crystal	symmetry	system	theory	remark	largest local magnetic moment (spin contribution) [μB]
tetragonal Sr₂MnO₃Cl (1 0 0)	P4/nmm, #129	thickness t = 7.7 Å	DFT-PBEsol	-	3.227
CoAg3Cu2	C2/m	(100) surface, 12.3 Å film	DFT-r2SCAN	-	1.926
MgCoO3	R-3	(0001) surface, 9.0 Å film	r2SCAN+rVV10	-	0.686
rhombohedral CoOsF₆ (11-20)	R-3, #148	thickness t = 5.2 Å	DFT-r2SCAN	-	2.609
orthorhombic YbNiC₂ (0 1 0)	Amm2, #38	thickness t = 4.5 Å	DFT-r2SCAN	4f levels left out; 4f moments left out	0.000
tetragonal Sr₅IrSnN₂	P4/mmm, #123	-	DFT-HSE06	not the ground state	0.863
tetragonal VTaO₄	I-4m2, #119	Ni_V defect, substituted fraction x = 1/5	DFT-r2SCAN	doubtful	1.665
trigonal KCrOsO₆ (11-20)	P312, #149	thickness t = 7.6 Å	DFT-PBEsol	not the ground state	1.121